DFT results

crystal & symmetry & method & result \\
\hline
BaMgTe$_{2}$ & R$\bar{3}$m & r2SCAN0 & calculated E$_{g}$ (direct) 3.518 eV \\
SrAlSnH & P3m1 & HSE06 & calculated E$_{g}$ (direct) 1.716 eV; hole conductivity effective mass (directional harmonic mean) 0.191 m0 \\
SbNO & Cc & B1WC & calculated E$_{g}$ (direct) 2.988 eV \\
rhombohedral aluminum carbide & - & HSE06 & calculated E$_{g}$ (direct) 2.934 eV \\